Simulation summary

Task: estimate the HISS result for interstitial C near the interfaces of SiO2 on 4H-SiC(0001) and (000-1) (2.1 Å into the amorphous SiO2 from interface 1, the Si face, (0001), of 4H-SiC against SiO2, bonded to 1 O at charge +2, bonded to 1 H + 1 O + 1 Si at charge -1) (remark: one site in one model; one charge is only metastable; the defect moves or rebonds away from this site; the same calculation in HSE06 missed its lab check).
Answer: trap energy E_T − E_V for the 0/-1 transition, with E_V of 4H-SiC 4.11 eV

Q: What does r2SCAN meta-GGA give for the O interstitial near the Al2O3/4H-SiC(0001) interface (0.4 Å into the amorphous Al2O3 from interface 2, the C face, (000-1), of 4H-SiC against Al2O3, bonded to 1 C + 2 Si at charge +2, bonded to 1 Al + 1 C at charge -2) (remark: one site in one model; a metastable level in HSE06; includes a wider rearrangement of the stack; involves a charge that breaks a bond of the interface's own; not converged with the cell's size; the same calculation in HSE06 missed its lab check)?
A: The trap energy E_T − E_V for the 0/-1 transition, with E_V of 4H-SiC is 0.73 eV and the trap energy E_T − E_V for the -1/-2 transition, with E_V of 4H-SiC is 0.36 eV.